First-principles data

At the r2SCAN+rVV10 level, rock-salt SnSe shows a net magnetization of 0.00 Bohr magnetons per atom.
At the PBEsol level, SiO2: α-quartz with 1 N and 3 H added, in charge state +1, structure bfadc3 shows an energy relative to the starting structure of -1.23 eV.